ZrCu4Al8 (I4/mmm) | DFT-r2SCAN | density of states within about 0.4 eV of the Fermi level: 0.312 states/eV per atom
orthorhombic Bi₂FeO₆ (Pnnm), under an applied pressure of 20 GPa | DFT-r2SCAN | longest distance from Bi to its first shell of neighbours: 2.205 Å | change in volume: -19.15 %
In3Ga3P5As (P3m1), +2% uniaxial strain along [1-100] | DFT-r2SCAN | lattice constant a: 4.094 Å | lattice constant c: 19.79 Å | density: 4.590 g/cm³ | mean distance to the nearest neighbour: 2.428 Å | shortest distance from P to its first shell of neighbours: 2.354 Å | longest distance from P to its first shell of neighbours: 2.557 Å
CuIn6Sb2 (P-62c) | DFT-r2SCAN | density of states within about 0.4 eV of the Fermi level: 0.455 states/eV per atom | energy relative to the P-62m order with 50% unlike pairs: 40.46 meV/atom
monoclinic NiCo₂Ti₃ (C2/c) | DFT-r2SCAN | lattice constant a: 4.942 Å | lattice constant b: 13.56 Å | lattice constant c: 4.949 Å | density: 6.697 g/cm³ | mean distance to the nearest neighbour: 2.446 Å | β of the conventional cell: 106.7 °
tetragonal In₅Ni (I4/mcm) | DFT (LDA) (remark: doubtful: it includes the strain energy of another functional's geometry) | formation energy: 0.0 eV per atom
hexagonal CdZnFr₂As₂ (P-6m2) | PBEsol+SOC (remark: doubtful: it includes the strain energy of another functional's geometry) | formation energy: -0.3 eV per atom
tetragonal GaCd₂CuS₄ (I-42m), uniaxial strain ε = -0.5% along [001] | PBEsol0 | computed band gap: 2.5 eV
anatase TiO₂ (I4₁/amd), +2% isotropic strain within the (001) plane | GFN1-xTB (tight binding) | energy relative to the unstrained cell: 5.271 meV/atom | mean in-plane stress, positive in tension: 4.094 GPa
Hf3ZrC2S2 (P-6m2), P-6m2 order with 15% unlike pairs | PET-OMat-S (machine-learned potential) | energy relative to the P3m1 order: 0.628 meV/atom
orthorhombic CoPtFeMn (Imm2), uniaxial strain ε = -2.4% along [100] | HSE12s (remark: doubtful: it relaxed to a cell whose proportions differ from the given one's by over 8%) | magnetic moment: 0.0 μB per atom
Pb5GeO8 (P-1), +1% biaxial strain in the (001) plane | r²SCAN+rVV10 | volume: 16 Å³ per atom
trigonal Sn₂Ag₂Ca₃P₄ (P-3m1) | r²SCAN+rVV10 | formation energy: -0.7 eV per atom
trigonal Ba₃As₂S₈ (P-3m1), +1.5% isotropic strain within the (0001) plane | DFT-PBEsol | median energy of the optical transitions: 5.633 eV | energy relative to the unstrained cell: 2.640 meV/atom | mean in-plane stress, positive in tension: 1.126 GPa
Mn2Ga5 (P4/mbm), +3.6% biaxial strain in the (110) plane | DFT-r2SCAN (remark: doubtful) | energy relative to the unstrained cell: 17.32 meV/atom | mean in-plane stress, positive in tension: 3.839 GPa
trigonal Mg₂PbCl₆ (P-31m) | MACE-MPA-0 (machine-learned potential) | bulk modulus: 31 GPa
monoclinic C₄Se₆ (P2₁/c), under an applied pressure of 2 GPa | rVV10 (remark: doubtful) | hole mass (harmonic mean over directions): 1.268 m_e
rhombohedral SnPbO₃ (R-3c) | HSE06+BSE | median energy of the optical transitions: 6.131 eV
scheelite-type LuVO4 (I41/a), +1.6% biaxial strain in the (001) plane | DFT-HSE06 | computed smallest direct gap: 4.266 eV | hole mass (harmonic mean over directions): 2.394 m_e | energy relative to the unstrained cell: 5.146 meV/atom | mean in-plane stress, positive in tension: 4.538 GPa; vs experiment: unstrained LuVO4 (I41/amd): band gap = 3.8 eV (single crystal)
hexagonal Co₂BaSi (P6₃/mmc) | rMS-RPBEl | magnetic moment: 0.7 μB per atom
CaAgBi (P4/nmm) | PET-OMat-S (machine-learned potential) | volume: 28 Å³ per atom
Ru4Pt3 (I4/mmm) | DFT-r2SCAN | volume: 14 Å³ per atom
orthorhombic Lu₄AsTe₃ (Cmmm), under an applied pressure of 0.5 GPa | DFT-PBEsol | density of states within about 0.2 eV of the Fermi level: 0.387 states/eV per atom
tetragonal Al₄Co₅Ta (P4/mmm) | DFT-PBEsol | density of states within about 0.2 eV of the Fermi level: 0.415 states/eV per atom
InAl5P2As4 (P3m1), -1.5% biaxial strain in the (0001) plane, other dimensions held | SevenNet-0 (machine-learned potential) | energy relative to the unstrained cell: 5.723 meV/atom | mean in-plane stress, positive in tension: -2.682 GPa
orthorhombic GaBaBO₄ (Pnma) | DFT-r2SCAN | computed band gap: 4.4 eV
orthorhombic NiPdIr₄ (Amm2) | MACE-MPA-0 (machine-learned potential) | formation energy: 0.1 eV per atom
monoclinic C₅H₈F₄N₂O (C2/c) | HSE06+D3(BJ) | computed band gap: 6.4 eV
orthorhombic NiPtCo₅Fe₅ (Imm2), -0.5% isotropic strain within the (001) plane | EAM (force field) | energy relative to the unstrained cell: 0.254 meV/atom | mean in-plane stress, positive in tension: -0.709 GPa
RuO4 (C2/c) | r²SCAN+D3(BJ) | lattice constant a: 9.143 Å | lattice constant b: 4.307 Å | lattice constant c: 8.270 Å | density: 3.767 g/cm³ | mean distance to the nearest neighbour: 1.688 Å | β of the conventional cell: 116.7 °; vs experiment: density = 3.29 g/cm³ (monoclinic, relative density)
tetragonal Ga₂MgTe₄ (I422), under an applied pressure of 6 GPa | BEEF-vdW | reflectance at 589 nm: 47.00 % | refractive index at 589 nm: 4.575 | extinction coefficient at 589 nm: 1.857 | refractive index at 193 nm: 1.189 | extinction coefficient at 193 nm: 2.302
cubic PtRuMoNb (F-43m) | vdW-DF3-opt1 | volume: 15 Å³ per atom